thallium scandium neptunium sulfide Tl2Sc2NpS6 (space group #12) | r²SCAN+rVV10 | m* of holes at 9° from the normal to (001): 1.8 m₀ | m* of holes at 9° from the a-axis: 3.1 m₀ | b-axis hole effective mass: 5.6 m₀
CaHgGa2Cl8 (space group R-3) | r²SCAN+rVV10 | hole eff. mass (ab plane): 5.5 m₀
CoGeTe (space group #61) | DFT-r2SCAN | b-axis hole effective mass: 0.48 m₀ | effective mass of holes in the a direction: 0.74 m₀ | hole mass parallel to the c-axis: 1.1 m₀
orthorhombic gallium ferrite | r²SCAN+U | hole mass parallel to the c-axis: 3.6 m₀ | b-axis hole effective mass: 5.1 m₀ | effective mass of holes in the a direction: 6.9 m₀
lithium niobium oxide Li7Nb8O24 (space group #1) | DFT-r2SCAN | m* of holes at 6° from the a-axis: 4.0 m₀ | hole effective mass along a direction 7° from [011]: 8.5 m₀ | hole effective mass along a direction 2° from [01−1]: 37 m₀
SrSb2B4O12 (space group #15) | DFT-r2SCAN | b-axis hole effective mass: 4.3 m₀ | m_h* normal to the bc plane: 4.6 m₀ | hole mass parallel to the c-axis: 6.6 m₀
Gd4Po3S4 (space group #12) | r²SCAN+rVV10 | hole effective mass along a direction 7° from [10−1]: 0.19 m₀ | hole effective mass along a direction 7° from [101]: 0.76 m₀ | b-axis hole effective mass: 3.7 m₀
Gd2CoZnAs2O2 (space group #115) | DFT-r2SCAN | hole eff. mass (ab plane): 0.52 m₀